gallium nitride, Fe replacing Ga, charge 0, spin 5/2, about C3v symmetry, nucleus: Ga with 4 N at 1.94 to 1.95 Å, 3.19 Å from the atom with the most spin, mean of 6 alike | DD-PBE0 on HSE06 geometries (remark: the sign means little, as η is near 1) | ⁶⁹Ga quadrupolar coupling constant CQ: -1.92 MHz
IGZO [P2/m, monoclinic], vacancy–W complex (Va_In–W_In), Ga and Zn ordered in rows, charge +2, spin 1, on the In site with 6 O at a mean 2.19 Å and the In site with 6 O at a mean 2.19 Å, about C2 symmetry, nucleus: Ga with 5 O at 1.87 to 2.21 Å, 3.83 Å from the atom with the most spin, mean of 2 alike | PBEsol on HSE06 geometries | ⁶⁹Ga quadrupolar coupling constant CQ: 8.79 MHz | integrated spin magnetization in the atom's Voronoi volume: -0.001 electrons
β-Ga2O3 [C2/m], vacancy of Ga, charge +1, spin 1, on the Ga site with 4 O at a mean 1.84 Å, about C1 symmetry, nucleus: Ga with 6 O at 1.91 to 2.08 Å, 1.99 Å from the atom with the most spin | PBEsol on HSE06 geometries (remark: a lower, rearranged state exists; the state is in doubt) | ⁶⁹Ga quadrupolar coupling constant CQ: 10.3 MHz | integrated spin magnetization in the atom's Voronoi volume: -0.006 electrons